Measurements on CaWO4 (I41/a) find a formation enthalpy of -1645.2 kJ/mol (single crystal, 298 K). With vdW-DF-cx, we obtain for CaWO4 in I41/a a heat of formation of -2.96 eV per atom.